Simulation summary

Q: What does GGA-PBEsol give for G-phase Ta6Ni16Si7?
A: The E_form is -0.7 eV atom⁻¹.

Q: What does RPBE give for cuprite-type silver(I) oxide(111) (10.9 Å thick film)?
A: The E_vac − E_CBM is 4.3 eV.

Q: What does MACE-MPA-0 (machine-learned potential) give for ordered Ge0.5Si0.5O2 (C2221, No. 20)?
A: The mean atomic volume is 16 Å3/atom.

Task: estimate the r²SCAN result for I incorporated on the Te sublattice (next to 1 Te) in BaThTe4 (C2/m, No. 12) (1 of 24 replaced) (remark: doubtful).
Answer: ΔE_sub -0.2 eV

Task: estimate the GGA-PBE result for Li2Fe2CS (P4mm, No. 99) (remark: doubtful).
Answer: density of states N(E) averaged over approximately E_F ± 0.4 eV 0.472 states/eV per atom

Task: estimate the MACE-MPA-0 (machine-learned potential) result for MnFeAl2 (P4/mmm, No. 123).
Answer: mean atomic volume 12 Å3/atom

Q: What does PBE+D3 give for InGa2AlSb3As (Cm)?
A: The density of states N(E) averaged over approximately E_F ± 0.4 eV is 0.048 states/eV per atom.

Task: estimate the LDA result for MgAl4(010) (P-1, No. 2) (9.4 Å thick film).
Answer: density of states N(E) averaged over approximately E_F ± 0.2 eV 0.469 states/eV per atom